First-principles data

According to r2SCAN+rVV10//rev-vdW-DF2, the reaction Rh(hfac)(CO)2* + O* → Rh(CF3C(O)CC(CF3)O)(CO)2* + OH* on Rh(111) precovered with 7.6 O per nm² (1.57 nm² cell, hfac: hexafluoroacetylacetonate) (remark: the same calculation in rev-vdW-DF2 missed its lab check on clean surfaces' barriers; the layer rearranges into a higher form than its reference, and a lower one may exist; the layer has a lower arrangement that the search missed; the barrier may be too high, as the path starts above the reactants' lowest state; the search may have missed a lower arrangement of the layer; the slab's lower magnetic state isn't used) has a barrier height from the separately adsorbed reactants of 2.50 eV.
According to RPBE//rev-vdW-DF2, the reaction IrF2* + H* → IrF* + HF* on Ir(100) has a barrier height from the separately adsorbed reactants of 0.53 eV.